Calculated properties

According to PBE, orthorhombic HfTi2VO8 (Cmmm, no. 65) ((010) biaxial strain, ε∥ = +1.6%, ε⊥ = 0) has a magnetic moment per atom of 0.1 μ_B/atom.
According to PBE, monoclinic TaVS5 (Pm, no. 6) (under 6 GPa pressure) has a magnetic moment per atom of 0.0 μ_B/atom.